{"formula": "wurtzite AlN co-doped with Mg (12.5% of cation sites) and Ti (12.5% of cation sites)", "case": "unstressed, one Al36Mg6Ti6N48 SQS, +P to −P along the lowest unconstrained path located, 48 f.u. switched", "xc": "LDA", "remark": "not checked against measurements", "switching barrier [meV per formula unit]": 69.8}